DFT results

Compound; Space group; Case; Method; Result
Ge3Si; P3m1; +1% biaxial strain in the (0001) plane; AM05; "E_strained − E_unstrained 2.437 meV atom⁻¹; average in-plane stress (tensile positive) 1.762 GPa"
actinium zinc vanadium nitride AcZn₂VN₄; I4̄2m, tetragonal; [001] axis strained uniaxially by +1%; r2SCAN+rVV10+SOC; "E_strained − E_unstrained 0.342 meV atom⁻¹; longitudinal stress in uniaxial tension (+) or compression (−) 0.821 GPa"